Compound	Space group	Method	Remark	Heat of formation [eV per atom]
rhombohedral Li4Rh2MgPb intermetallic	R3m	GGA-PBE	-	-0.3
rhombohedral PdPtSe2 (palladium platinum selenide)	R3m	PET-OMAD-S (machine-learned potential)	doubtful: it includes the strain energy of another functional's geometry	-0.2